Calculated properties

Compound, Symmetry, Method, Remark, Magnetic moment [μB/atom]
Mg2Mn2S3Se, R-3m, r²SCAN, not the ground state, 1.25